First-principles data

When the (001) surface of TiNb2 (Cmcm) (4.7 Å film) is calculated with GGA-PBEsol, the theoretical band gap Eg is 0.0 eV.

When the (110) surface of PbSr₃Te₄ (P4/mmm) (t_film = 9.8 Å) is calculated with r²SCAN, the EA is 3.0 eV.

We ran r²SCAN on a neutral Cr vacancy (site 2 of 2) in ScCr2AlS6 (R3) (30-atom cell) and found that its average outward relaxation of the first-neighbor shell around the defect is 0.065 angstrom and its largest atomic shift in the host crystal is 0.165 angstrom.

We ran HISS on Sn₄Pt₃ (C2/m) and found that its DOS within ~0.2 eV of EF is 0.240 states/eV per atom.

When a neutral In-on-Al antisite in ScIn2AlO6 (R3) (40-atom cell, from the pure elements) is calculated with DFT-LDA (remark: doubtful: it includes the strain energy of another functional's geometry), the formation energy is 3.9 eV.

When the (100) surface of In2PAs (Pca21) (3.6 Å film) is calculated with r²SCAN+SOC, the theoretical min. direct gap is 2.196 eV.

We ran SevenNet-l3i5+D3(BJ) (machine-learned potential) on SnCu₂Cl₆ (R3) and found that its isotropic shear modulus μ (Hill approximation) is 7.44 GPa, its Young's modulus (Voigt–Reuss–Hill average) is 19.67 GPa, its c11 is 40.65 GPa, its c12 is 23.41 GPa, its c13 is 7.40 GPa and its c33 is 22.62 GPa.

When Zn-site Cu in ZnMg₃O₄ (C2/c) (1-in-4 replacement) is calculated with mBEEF, the net μ_spin per cell is 1 μ_B and the maximum spin magnetic moment on a single atom is 0.690 μ_B.

We ran HISS on a neutral Nb interstitial in NbTi₃N (Pm-3m) (35-atom simulation cell) and found that its DOS within ~0.4 eV of EF is 0.458 states/eV per atom.

We ran M06-2X on Se8TeO3 (C2) and found that its median photon energy hν for optical transitions is 6.493 eV.

We ran HSEsol on RbC₂N₂I₃ (Pmmn) and found that its theoretical width of the largest electronic gap close to EF is 4.082 eV and its theoretical energy gap between occupied and unoccupied states is 4.082 eV.

We ran HSE on the neutral H vacancy (1-fold site) in FeMg₂BaH₈ (P-3m1) (36-atom simulation cell) and found that its theoretical width of the largest electronic gap close to EF is 2.194 eV, its theoretical energy gap between occupied and unoccupied states is 2.194 eV, its net μ_spin per cell is 1 μ_B and its maximum spin magnetic moment on a single atom is 0.496 μ_B.

When ZnCaAs (C2/m) is calculated with HSE, the effective mass of electrons is 0.37 m_0.

We ran r²SCAN on As substituting for Se in Ba2Ag2NiO2Se2 (I4/mmm) (1 in 8) and found that its DOS within ~0.4 eV of EF is 0.198 states/eV per atom, its net μ_spin per cell is 7.796 μ_B and its maximum spin magnetic moment on a single atom is 1.551 μ_B.

We ran r²SCAN on Zr-site Nb in VZrB₄ (P6/mmm) (1-in-4 replacement) and found that its lattice parameter a is 3.071 angstrom, its lattice parameter c is 6.521 angstrom, its avg. dopant–NN distance (12 neighbors) is 2.497 angstrom and its lattice volume change on a per-atom basis is -1.398 %.

We ran HSE on NiInAg₂F₈ (P2/m) and found that its maximum spin magnetic moment on a single atom is 1.708 μ_B.

We ran SOGGA on a neutral Ge vacancy in GeAl2O4 (Ama2) (42-atom cell) and found that its net μ_spin per cell is 0.000 μ_B.

We ran r²SCAN+rVV10 on Hf₆NO (P-31c) (remark: doubtful: it includes the strain energy of another functional's geometry) and found that its formation enthalpy is -1.3 eV per atom.

When the (11-20) surface of Zn₃CdS₄ (R3m) (t_film = 9.6 Å) is calculated with DFT-LDA, the EA is 4.1 eV.

When Sn-site Zr in chalcopyrite SnZnAs₂ (1-in-8 replacement) is calculated with MACE-MPA-0+D3(BJ) (machine-learned potential), the substitution energy is 0.1 eV.

We ran r²SCAN on As-site Si (site 1 of 6) in Ga₅In₂PAs₆ (Cm) (1-in-18 replacement) and found that its lattice parameter a is 7.028 angstrom, its length of lattice vector b is 4.057 angstrom, its lattice parameter c is 23.57 angstrom, its avg. dopant–NN distance (4 neighbors) is 2.402 angstrom and its lattice volume change on a per-atom basis is -0.311 %.

We ran GGA-PBEsol on SnLu₂Te (I-42d) (remark: doubtful: the gap is so narrow that the bands may be inverted) and found that its effective mass of electrons is 1.24 m_0.

When Ag₃PSe₄ (Pmn2₁) is calculated with PET-MAD-S 1.6 (machine-learned potential), the isotropic shear modulus μ (Hill approximation) is 13.10 GPa, the Young's modulus (Voigt–Reuss–Hill average) is 35.51 GPa, the isotropic Poisson ratio (VRH) is 0.355, the longitudinal wave speed cL in a polycrystal is 3.195 km/s, the vt (polycrystal) is 1.513 km/s and the Debye temperature derived from elastic moduli is 174.9 K.

When the (11-20) surface of Ga₂In₂BAs₅ (R3m) (t_film = 4.0 Å) is calculated with HSE, the EA is 3.5 eV.